Computed values

bcc W(110)/Si/bcc W(110) junction with 3.5 Si atoms per nm², written bottom/top, parallel close-packed rows by LAK + Landauer transport (remark: the same calculation in r2SCAN missed its lab check on sharp joins of pure metals; an idealized interface) -> specific resistance 1.02 fΩ m², mean electron reflection probability 41.7 %, Landauer conductance per area 0.4079 ×10¹⁵ S/m²
Σ49 (9-14)[11-2] symmetric tilt grain boundary in fcc Ir by LAK + Landauer transport (remark: the same calculation in r2SCAN missed its lab check) -> specific resistance 0.662 fΩ m², mean electron reflection probability 57.2 %, Landauer conductance per area 0.8638 ×10¹⁵ S/m²